First-principles data

* B3N2P (space group I-4m2): PBEsol formation energy per atom -0.6 eV/atom
* RbKI₂O₆ (space group #6): LDA formation energy per atom -1.0 eV/atom
* ScTi₂N (space group #65): SOGGA11 formation energy per atom -0.9 eV/atom
* InPS₂Se₂ (space group #1): PET-MAD-S 1.6 (machine-learned potential) formation energy per atom -0.4 eV/atom
* HfZr₄MoN₆ (space group #156): PET-MAD-S 1.6 (machine-learned potential) formation energy per atom -1.7 eV/atom
* Al₄Sn₂TeS (space group #82): PET-MAD-S 1.6 (machine-learned potential) formation energy per atom -0.2 eV/atom
* CdTi₂C (space group #160): rMS-RPBEl formation energy per atom -0.6 eV/atom
* NaCO₃ (space group #167): SevenNet-0 (machine-learned potential) formation energy per atom -1.4 eV/atom
* Ga₂S₂Te (space group #109): WC formation energy per atom -0.6 eV/atom
* K₂Mg₃SiP₄ (space group #21): PBEsol+D3(BJ) (remark: doubtful: it includes the strain energy of another functional's geometry) formation energy per atom -0.5 eV/atom
* ordered GaP₀.₅Sb₀.₅ (space group #122): PBEsol formation energy per atom -0.2 eV/atom
* Mg₂Hg₅S₇ (space group #160): PBEsol formation energy per atom -0.5 eV/atom